We ran r2SCAN on HSE06 geometries on a pair made of an Al vacancy and a Ge dopant on an Al site in alpha-alumina in R-3c, No. 167 (charge -1, spin 1/2, about C1 symmetry, nucleus: Al with 6 O at 1.86 to 1.94 Å, 1.89 Å from the atom with the most spin) and found that its quadrupole coupling constant CQ(²⁷Al) is -3.24 MHz and its site spin magnetisation (Voronoi-cell integration) is -0.006 electrons.